Calculated properties

palladium nickel phosphide (PdNiP) [P4/nmm, tetragonal], (100) slab, film thickness 10.7 Å by DFT-HSE06 -> theoretical energy band gap 0.00 eV
(100)-oriented Rb2VCl3F surface [Immm, orthorhombic], film thickness 10.5 Å by BEEF-vdW (remark: not the ground state; doubtful: it includes the strain energy of another functional's geometry) -> surface energy per unit area 0.33 J m⁻²
TaMoNiAl intermetallic [F-43m, cubic], (110) slab, film thickness 6.5 Å by vdW-DF3-opt2 -> work function Φ 4.70 eV
strontium nickel tin arsenide (Sr2Ni4SnAs3) [P-4m2, tetragonal] by optB88-vdW -> DOS near EF (about ±0.4 eV) 0.637 states/eV per atom